DFT results

Calculations on Au1 Cl1 Se1 in P-1 (lattice parameters set to AuSCl values) with rVV10 (remark: without LO-TO splitting) yield a top optical phonon of 314 cm⁻¹. Calculations on Cd1 Cl6 Nb2 in C2/m with PBEsol yield a density of states within about 0.2 eV of the Fermi level of 0.325 states/eV per atom. With r2SCAN, we obtain for Nb5 Sn2 W1 in P-4m2 a calculated band gap of 0.00 eV. Calculations on Cd1 S2 Sn1 in Pmmm with HSE06 yield a calculated band gap of 0.00 eV. Calculations on BaAgZnAs2 in I-4m2 with HSE06 yield a calculated band gap of 0.00 eV. Calculations on ordered Ba0.5Sr0.5ScSe3 in Cm (lattice parameters set to BaSrSc2Te6 values) with r2SCAN (remark: without LO-TO splitting) yield a top optical phonon of 264 cm⁻¹. With HSE06@PBE, we obtain for ZnF2 in P42/mnm (on the lattice of MgF2) a calculated smallest direct gap of 6.219 eV. Experimentally, unstrained ZnF2 (P42/mnm) has a band gap of 7.0 eV. Calculations on ordered TlAlSe0.5Te1.5 in P3m1 with rVV10 yield a calculated band gap of 0.00 eV. Calculations on Ba1 Cu1 Ge1 Sr1 in R3m with HSE06 yield a calculated band gap of 0.00 eV. With PBEsol, we obtain for B1 In4 P5 in R3m a density of states within about 0.2 eV of the Fermi level of 0.035 states/eV per atom, a shear modulus (Hill average) of 25.18 GPa, a Young's modulus (Hill average) of 67.73 GPa, an elastic constant C11 of 95.35 GPa, an elastic constant C12 of 64.38 GPa and an elastic constant C13 of 45.56 GPa. Calculations on K2 Li2 S4 Th1 in C2/m with r2SCAN (remark: doubtful) yield a mean electron mass of 1.00 electron masses. Calculations on Hg1 Pb2 Se4 Sn1 in P2/m with MACE-MPA-0 (machine-learned potential) yield a volume of 27.8 Å³ per atom. With HSE06, we obtain for Co1 Ni1 Zn2 in P4/mmm a lowest optical phonon at the zone centre (negative if imaginary) of 147.7 cm⁻¹. Calculations on ordered NiGa0.5Al0.5 in Fm-3m with PET-OMAD-S (machine-learned potential) yield a volume of 11.8 Å³ per atom. Calculations on CrIr3 in Pm-3m with SevenNet-l3i5 (machine-learned potential) yield a volume of 14.0 Å³ per atom. With PET-MAD-S 1.6 (machine-learned potential), we obtain for Nb3 Ta2 W1 in Amm2 a lowest optical phonon at the zone centre (negative if imaginary) of 77.42 cm⁻¹. With PBEsol, we obtain for Mo2 O8 Pb1 Sr1 in I-4 a volume of 14.6 Å³ per atom. Calculations on Au1 H1 Se1 in Aem2 with evGW0@r²SCAN yield a calculated band gap of 1.95 eV. Calculations on Sn1 Te1 in Pnma with HSE06 yield a calculated band gap of 0.67 eV. In the lab, Sn1 Te1 (phase not stated) shows a band gap of 0.3 eV (4 K, approximate). Calculations on InCu3O2 in R-3m (at 10 GPa) with HSE06 yield a density of states within about 0.2 eV of the Fermi level of 0.082 states/eV per atom. With PBEsol, we obtain for S2 Te1 Zn3 in I212121 ((001) biaxial strain, ε = +3%) (remark: doubtful) a mean electronic relative permittivity of 10.25 and a long-wavelength refractive index (mean over directions) of 3.201. Calculations on Mo1 Si6 Ti1 Zr1 in P2 with PBEsol yield an energy of formation of -0.62 eV per atom. With PBEsol, we obtain for C2NbMo3 in P-3m1 a transverse speed of sound in a polycrystal of 4.162 km/s and an elastic Debye temperature of 592.0 K. Calculations on Ag2 Ba2 S2 Se1 in C2/m with PBEsol yield a transverse speed of sound in a polycrystal of 1.898 km/s and an elastic Debye temperature of 210.0 K.